We ran DFT (r2SCAN) on Ti solute at the (20-21)[1-210] symmetrical tilt grain boundary in hcp Ru (replacing ruthenium 1.3 Å from the grain-boundary plane, one solute atom for every 0.72 nm²) (remark: this method missed its lab check) and found that its ΔE_seg (bulk Ru substitutional reference, negative = exothermic segregation) is -0.16 eV.